- Tl2YNpO8 (thallium yttrium neptunium oxide) in Cmmm: DFT (r2SCAN) EFG Vzz (Tl) 33.7 ×10²¹ V/m², asymmetry parameter η of the Tl EFG tensor 0.40, EFG Vzz (Y) 13.8 ×10²¹ V/m², asymmetry parameter η of the Y EFG tensor 0.74
- intermetallic RuAl6 in Cmcm: DFT (r2SCAN) interband ε2 at 3 eV 27, interband ε2 at 5 eV 9.1